crystal	case	theory	remark	calculated band gap (counting any defect levels) [eV]
non-polar orthorhombic (Pbcn) HfO2 with Ba on 3.12% of the cation sites and compensating vacancies on 1.56% of the O sites	clamped to the polar phase's (001) plane at +1% biaxial strain, in its own lowest orientation, one quasi-random Hf31BaO63 cell	r2SCAN	not checked against measurements	4.4
t-HfO2 (space group P42/nmc) with 12.5% Ce placed in adjacent cation planes in turn, the planes perpendicular to c of the polar phase	fully relaxed Hf28Ce4O64 supercell	HSE06	not checked against measurements; the tetragonal cell is distorted, and is tetragonal only on average	3.9